Relaxed structures from a DFT study of AlH2F adsorbed on Al-terminated NiAl(100)

They can include metastable forms and reference structures, such as a clean host or a free molecule. Learned potentials proposed many of the starting structures, and made any amorphous part.

A slab (Al49FH2Ni36), relaxed in rev-vdW-DF2 with the first 48 atoms held:
88
Lattice="10.3862 0 0 -3.9947 9.5872 0 0 0 25" pbc="T T F"
Al 1.997 0.4 6
Al 5.992 1.198 6
Al -0.399 1.997 6
Al 3.595 2.796 6
Al 7.59 3.595 6
Al 1.198 4.394 6
Al 5.193 5.193 6
Al -1.198 5.992 6
Al 2.796 6.791 6
Al 6.791 7.59 6
Al 0.399 8.389 6
Al 4.394 9.188 6
Ni 0 0 7.44
Ni 3.995 0.799 7.44
Ni 7.989 1.598 7.44
Ni 1.598 2.397 7.44
Ni 5.593 3.196 7.44
Ni -0.799 3.995 7.44
Ni 3.196 4.794 7.44
Ni 7.19 5.593 7.44
Ni 0.799 6.392 7.44
Ni 4.794 7.19 7.44
Ni -1.598 7.989 7.44
Ni 2.397 8.788 7.44
Al 1.997 0.4 8.881
Al 5.992 1.198 8.881
Al -0.399 1.997 8.881
Al 3.595 2.796 8.881
Al 7.59 3.595 8.881
Al 1.198 4.394 8.881
Al 5.193 5.193 8.881
Al -1.198 5.992 8.881
Al 2.796 6.791 8.881
Al 6.791 7.59 8.881
Al 0.399 8.389 8.881
Al 4.394 9.188 8.881
Ni 0 0 10.321
Ni 3.995 0.799 10.321
Ni 7.989 1.598 10.321
Ni 1.598 2.397 10.321
Ni 5.593 3.196 10.321
Ni -0.799 3.995 10.321
Ni 3.196 4.794 10.321
Ni 7.19 5.593 10.321
Ni 0.799 6.392 10.321
Ni 4.794 7.19 10.321
Ni -1.598 7.989 10.321
Ni 2.397 8.788 10.321
Al -1.19 5.987 11.746
Al 6.784 7.596 11.746
Al 1.993 0.403 11.767
Al 6.016 1.202 11.757
Al -0.399 1.998 11.783
Al 3.589 2.82 11.757
Al 7.586 3.583 11.764
Al 1.197 4.393 11.778
Al 5.183 5.185 11.764
Al 2.796 6.791 11.783
Al 0.405 8.386 11.767
Al 4.393 9.186 11.778
Ni 4.025 0.845 13.167
Ni -0.831 4.016 13.227
Ni 7.194 5.598 13.171
Ni 4.826 7.169 13.227
Ni -1.601 7.984 13.158
Ni 8.011 1.59 13.316
Ni 1.624 2.37 13.265
Ni 5.579 3.176 13.264
Ni 3.18 4.81 13.316
Ni 0.793 6.386 13.264
Ni 2.362 8.802 13.264
Ni 6.388 9.58 13.264
Al 2.013 0.334 14.64
Al 6.012 1.19 14.623
Al -0.371 2.014 14.627
Al 3.58 2.811 14.623
Al 7.576 3.631 14.599
Al 1.154 4.385 14.609
Al 5.232 5.194 14.599
Al -1.23 6.015 14.598
Al 2.801 6.824 14.626
Al 6.824 7.569 14.598
Al 0.333 8.379 14.641
Al 4.402 9.143 14.609
H 5.672 1.128 16.286
H 3.653 2.473 16.286
Al 3.934 0.708 16.568
F 3.868 0.609 18.232

A slab (Al49FH2Ni36), relaxed in rev-vdW-DF2 with the first 48 atoms held:
88
Lattice="10.3862 0 0 -3.9947 9.5872 0 0 0 25" pbc="T T F"
Al 1.997 0.4 6
Al 5.992 1.198 6
Al -0.399 1.997 6
Al 3.595 2.796 6
Al 7.59 3.595 6
Al 1.198 4.394 6
Al 5.193 5.193 6
Al -1.198 5.992 6
Al 2.796 6.791 6
Al 6.791 7.59 6
Al 0.399 8.389 6
Al 4.394 9.188 6
Ni 0 0 7.44
Ni 3.995 0.799 7.44
Ni 7.989 1.598 7.44
Ni 1.598 2.397 7.44
Ni 5.593 3.196 7.44
Ni -0.799 3.995 7.44
Ni 3.196 4.794 7.44
Ni 7.19 5.593 7.44
Ni 0.799 6.392 7.44
Ni 4.794 7.19 7.44
Ni -1.598 7.989 7.44
Ni 2.397 8.788 7.44
Al 1.997 0.4 8.881
Al 5.992 1.198 8.881
Al -0.399 1.997 8.881
Al 3.595 2.796 8.881
Al 7.59 3.595 8.881
Al 1.198 4.394 8.881
Al 5.193 5.193 8.881
Al -1.198 5.992 8.881
Al 2.796 6.791 8.881
Al 6.791 7.59 8.881
Al 0.399 8.389 8.881
Al 4.394 9.188 8.881
Ni 0 0 10.321
Ni 3.995 0.799 10.321
Ni 7.989 1.598 10.321
Ni 1.598 2.397 10.321
Ni 5.593 3.196 10.321
Ni -0.799 3.995 10.321
Ni 3.196 4.794 10.321
Ni 7.19 5.593 10.321
Ni 0.799 6.392 10.321
Ni 4.794 7.19 10.321
Ni -1.598 7.989 10.321
Ni 2.397 8.788 10.321
Al 2.007 0.413 11.765
Al 6.002 1.17 11.768
Al -0.387 2.003 11.759
Al 3.602 2.798 11.772
Al 7.603 3.592 11.763
Al 1.178 4.404 11.755
Al 5.192 5.192 11.768
Al -1.195 6.003 11.779
Al 2.786 6.81 11.761
Al 6.775 7.579 11.766
Al 0.397 8.39 11.79
Al 4.388 9.168 11.766
Ni 8.026 1.579 13.195
Ni 1.637 2.441 13.232
Ni 5.604 3.168 13.175
Ni 3.152 4.822 13.185
Ni 7.196 5.575 13.236
Ni -1.657 8.033 13.242
Ni -3.986 9.578 13.2
Ni 4.01 0.821 13.279
Ni -0.813 4.002 13.289
Ni 0.817 6.378 13.306
Ni 4.761 7.141 13.29
Ni 2.392 8.778 13.332
Al 1.98 0.453 14.608
Al 6.034 1.217 14.624
Al -0.384 1.971 14.586
Al 7.581 3.56 14.617
Al 1.168 4.356 14.623
Al 5.219 5.108 14.622
Al -1.223 6.032 14.605
Al 2.798 6.798 14.639
Al 6.753 7.574 14.608
Al 0.346 8.393 14.612
Al 4.43 9.202 14.592
Al 3.656 2.82 14.69
H 1.422 4.353 16.304
F 2.929 6.364 16.415
Al 3.171 4.512 16.703
H 3.255 4.411 18.286

A slab (Al49FH2Ni36), relaxed in rev-vdW-DF2 with the first 48 atoms held:
88
Lattice="10.3862 0 0 -3.9947 9.5872 0 0 0 25" pbc="T T F"
Al 1.997 0.4 6
Al 5.992 1.198 6
Al -0.399 1.997 6
Al 3.595 2.796 6
Al 7.59 3.595 6
Al 1.198 4.394 6
Al 5.193 5.193 6
Al -1.198 5.992 6
Al 2.796 6.791 6
Al 6.791 7.59 6
Al 0.399 8.389 6
Al 4.394 9.188 6
Ni 0 0 7.44
Ni 3.995 0.799 7.44
Ni 7.989 1.598 7.44
Ni 1.598 2.397 7.44
Ni 5.593 3.196 7.44
Ni -0.799 3.995 7.44
Ni 3.196 4.794 7.44
Ni 7.19 5.593 7.44
Ni 0.799 6.392 7.44
Ni 4.794 7.19 7.44
Ni -1.598 7.989 7.44
Ni 2.397 8.788 7.44
Al 1.997 0.4 8.881
Al 5.992 1.198 8.881
Al -0.399 1.997 8.881
Al 3.595 2.796 8.881
Al 7.59 3.595 8.881
Al 1.198 4.394 8.881
Al 5.193 5.193 8.881
Al -1.198 5.992 8.881
Al 2.796 6.791 8.881
Al 6.791 7.59 8.881
Al 0.399 8.389 8.881
Al 4.394 9.188 8.881
Ni 0 0 10.321
Ni 3.995 0.799 10.321
Ni 7.989 1.598 10.321
Ni 1.598 2.397 10.321
Ni 5.593 3.196 10.321
Ni -0.799 3.995 10.321
Ni 3.196 4.794 10.321
Ni 7.19 5.593 10.321
Ni 0.799 6.392 10.321
Ni 4.794 7.19 10.321
Ni -1.598 7.989 10.321
Ni 2.397 8.788 10.321
Al 6.003 1.192 11.743
Al 3.591 2.798 11.745
Al 1.989 0.398 11.768
Al -0.399 1.99 11.78
Al 7.599 3.609 11.764
Al 1.198 4.4 11.771
Al 5.202 5.212 11.773
Al -1.2 5.973 11.76
Al 2.804 6.793 11.785
Al 6.765 7.587 11.769
Al 0.397 8.386 11.769
Al 4.398 9.181 11.786
Ni 4.01 0.801 13.155
Ni 7.959 1.619 13.21
Ni 1.606 2.408 13.237
Ni 5.593 3.19 13.171
Ni 3.228 4.766 13.215
Ni 0.77 6.429 13.245
Ni -1.631 7.946 13.188
Ni -0.784 3.974 13.302
Ni 7.208 5.616 13.305
Ni 2.378 8.793 13.265
Ni -3.953 9.569 13.307
Ni 4.775 7.197 13.363
Al 2.083 0.426 14.625
Al 5.965 1.219 14.6
Al -0.397 1.976 14.624
Al 3.624 2.77 14.603
Al 7.558 3.582 14.6
Al 1.245 4.401 14.595
Al 5.194 5.143 14.61
Al -1.154 5.962 14.624
Al 2.755 6.766 14.628
Al 6.774 7.596 14.64
Al 4.364 9.243 14.605
Al 0.377 8.455 14.681
H -1.155 6.225 16.303
F -3.177 7.715 16.416
Al -1.328 7.974 16.701
H -1.214 8.057 18.283

A slab (Al49FH2Ni36), relaxed in rev-vdW-DF2 with the first 48 atoms held:
88
Lattice="10.3862 0 0 -3.9947 9.5872 0 0 0 25" pbc="T T F"
Al 1.997 0.4 6
Al 5.992 1.198 6
Al -0.399 1.997 6
Al 3.595 2.796 6
Al 7.59 3.595 6
Al 1.198 4.394 6
Al 5.193 5.193 6
Al -1.198 5.992 6
Al 2.796 6.791 6
Al 6.791 7.59 6
Al 0.399 8.389 6
Al 4.394 9.188 6
Ni 0 0 7.44
Ni 3.995 0.799 7.44
Ni 7.989 1.598 7.44
Ni 1.598 2.397 7.44
Ni 5.593 3.196 7.44
Ni -0.799 3.995 7.44
Ni 3.196 4.794 7.44
Ni 7.19 5.593 7.44
Ni 0.799 6.392 7.44
Ni 4.794 7.19 7.44
Ni -1.598 7.989 7.44
Ni 2.397 8.788 7.44
Al 1.997 0.4 8.881
Al 5.992 1.198 8.881
Al -0.399 1.997 8.881
Al 3.595 2.796 8.881
Al 7.59 3.595 8.881
Al 1.198 4.394 8.881
Al 5.193 5.193 8.881
Al -1.198 5.992 8.881
Al 2.796 6.791 8.881
Al 6.791 7.59 8.881
Al 0.399 8.389 8.881
Al 4.394 9.188 8.881
Ni 0 0 10.321
Ni 3.995 0.799 10.321
Ni 7.989 1.598 10.321
Ni 1.598 2.397 10.321
Ni 5.593 3.196 10.321
Ni -0.799 3.995 10.321
Ni 3.196 4.794 10.321
Ni 7.19 5.593 10.321
Ni 0.799 6.392 10.321
Ni 4.794 7.19 10.321
Ni -1.598 7.989 10.321
Ni 2.397 8.788 10.321
Al 1.18 4.39 11.746
Al 2.803 6.809 11.74
Al 0.405 8.405 11.745
Al 1.988 0.402 11.761
Al 6.01 1.206 11.783
Al -0.417 1.991 11.785
Al 3.604 2.803 11.76
Al 7.59 3.58 11.787
Al 5.208 5.18 11.766
Al -1.211 5.976 11.759
Al 6.794 7.581 11.767
Al 4.397 9.201 11.803
Ni 0.81 6.411 13.148
Ni 3.973 0.813 13.226
Ni 1.618 2.417 13.215
Ni 3.162 4.827 13.164
Ni 4.806 7.152 13.201
Ni -1.583 7.978 13.181
Ni 5.6 3.19 13.296
Ni -0.82 3.986 13.283
Ni 7.191 5.582 13.316
Ni 2.396 8.801 13.255
Ni -3.991 9.58 13.276
Ni 7.995 1.57 13.454
Al 2.03 0.378 14.597
Al 5.874 1.167 14.632
Al -0.275 2.014 14.626
Al 3.553 2.846 14.604
Al 1.202 4.446 14.578
Al 5.127 5.197 14.606
Al -1.145 6.02 14.592
Al 2.768 6.785 14.587
Al 6.829 7.586 14.614
Al 0.39 8.361 14.578
Al 7.576 3.647 14.651
Al 4.428 9.005 14.705
H 6.205 1.2 16.309
Al 8.041 1.353 16.267
H -0.592 1.915 16.305
F 7.673 3.201 16.446

A slab (Al49FH2Ni36), relaxed in rev-vdW-DF2 with the first 48 atoms held:
88
Lattice="10.3862 0 0 -3.9947 9.5872 0 0 0 25" pbc="T T F"
Al 1.997 0.4 6
Al 5.992 1.198 6
Al -0.399 1.997 6
Al 3.595 2.796 6
Al 7.59 3.595 6
Al 1.198 4.394 6
Al 5.193 5.193 6
Al -1.198 5.992 6
Al 2.796 6.791 6
Al 6.791 7.59 6
Al 0.399 8.389 6
Al 4.394 9.188 6
Ni 0 0 7.44
Ni 3.995 0.799 7.44
Ni 7.989 1.598 7.44
Ni 1.598 2.397 7.44
Ni 5.593 3.196 7.44
Ni -0.799 3.995 7.44
Ni 3.196 4.794 7.44
Ni 7.19 5.593 7.44
Ni 0.799 6.392 7.44
Ni 4.794 7.19 7.44
Ni -1.598 7.989 7.44
Ni 2.397 8.788 7.44
Al 1.997 0.4 8.881
Al 5.992 1.198 8.881
Al -0.399 1.997 8.881
Al 3.595 2.796 8.881
Al 7.59 3.595 8.881
Al 1.198 4.394 8.881
Al 5.193 5.193 8.881
Al -1.198 5.992 8.881
Al 2.796 6.791 8.881
Al 6.791 7.59 8.881
Al 0.399 8.389 8.881
Al 4.394 9.188 8.881
Ni 0 0 10.321
Ni 3.995 0.799 10.321
Ni 7.989 1.598 10.321
Ni 1.598 2.397 10.321
Ni 5.593 3.196 10.321
Ni -0.799 3.995 10.321
Ni 3.196 4.794 10.321
Ni 7.19 5.593 10.321
Ni 0.799 6.392 10.321
Ni 4.794 7.19 10.321
Ni -1.598 7.989 10.321
Ni 2.397 8.788 10.321
Al 2.002 0.389 11.782
Al 6.005 1.208 11.766
Al -0.409 2.003 11.768
Al 3.59 2.795 11.753
Al 7.593 3.624 11.79
Al 1.186 4.382 11.765
Al 5.209 5.205 11.766
Al -1.204 5.974 11.795
Al 2.81 6.794 11.752
Al 6.792 7.584 11.768
Al 0.383 8.374 11.758
Al 4.391 9.192 11.755
Ni 0.005 0 13.232
Ni 4.024 0.799 13.228
Ni 1.572 2.371 13.23
Ni 5.571 3.206 13.209
Ni 3.198 4.804 13.182
Ni 0.838 6.362 13.218
Ni 2.355 8.778 13.181
Ni 8.007 1.655 13.278
Ni -0.788 3.946 13.349
Ni 4.82 7.195 13.285
Ni -1.625 7.973 13.274
Ni 7.172 5.653 13.35
Al 4.316 9.203 14.514
Al 5.989 1.204 14.611
Al 3.586 2.816 14.587
Al 7.543 3.624 14.633
Al 1.251 4.377 14.607
Al 5.152 5.172 14.61
Al -1.149 5.988 14.62
Al 2.808 6.798 14.602
Al 0.411 8.36 14.596
Al 2.117 0.429 14.663
Al -0.373 1.93 14.694
Al 6.773 7.653 14.675
H -0.36 1.546 16.372
F 6.625 8.106 16.473
Al 0.867 0.264 16.84
H 0.775 0.371 18.422
